Simulation summary

first transition state for Ge–Si bond cleavage in GeH2(SiH3)-SiH3 (SiGe cluster model) by HF in water, 1 further explicit water, etchant at 1 mol/L, direct path with no adduct; at this point: Ge-F forms, Ge-Si breaks and H transfer by ωB97M-V/SMD//B3LYP-D4 → Wiberg index of the scissile Ge–Si bond to the leaving group 0.29, charge of the central Ge in Knizia's intrinsic atomic orbital scheme 0.60 e, intrinsic atomic orbital (IAO) charge of the departing silicon -0.14 e, Wiberg bond index (WBI) for the incipient Ge–F bond 0.45